{"formula": "Si(100)-(2×1), with one NH2 and one H on each dimer, and every NH2 on the same side of the row", "case": "band of the bend of SiH bonded to three Si (4 modes per cell) at the reacting site before the step N-H* + MoO2Cl2 → N-MoO2Cl* + HCl, 1.2 nm² cell", "xc": "DFT (PBEsol)", "remark": "not checked against measurements", "IR intensity per cell with the field normal to the surface [km/mol]": 0.6}
{"formula": "α-cristobalite SiO₂(101) slab bearing 4.9 single silanols (≡Si-OH) per square nanometer of surface", "case": "band of the wag of SiH2 bonded to I and O (mixed with the bend of OH bonded to Si; one mode per cell) at the reacting site before the step O-SiH2I* + H2O → O-SiH2(OH)* + HI (earlier: SiH2I2 binds at O-H and loses I as HI), slab model with a cell area of 1.6 nm²", "xc": "r2SCAN+rVV10", "remark": "not checked against measurements", "IR intensity per cell with the field normal to the surface [km/mol]": 71}
{"formula": "4H-SiC(0001), with one OH on each top Si atom", "case": "band of the Si-C stretch of CH3 bonded to Si (mixed with the rock of CH3 bonded to Si; 2 modes per cell) at the reacting site after the step O-H* + SiMe3(NMe2) → O-SiMe3* + HNMe2, 1.0 nm² cell", "xc": "rev-vdW-DF2", "remark": "not checked against measurements; an idealized termination; the product may have lower forms", "IR intensity per cell with the field normal to the surface [km/mol]": 0.2}
{"formula": "(0001)-oriented β-Si₃N₄ with 6.0 NH₂ and 6.0 NH surface species per nm²", "case": "band of the symmetric N-H stretch of hydrogen-bonded NH2 bonded to Hf and Si (one mode per cell) at the reacting site before the step N-HfCl3* + NH3 → N-HfCl2(NH2)* + HCl (earlier: HfCl4 binds at N-H and loses Cl as HCl), slab model with a cell area of 1.5 nm²", "xc": "DFT (PBEsol)", "remark": "not checked against measurements; rough, from few k-points", "absolute IR intensity A per cell (E ∥ surface, both directions summed) [km/mol]": 170}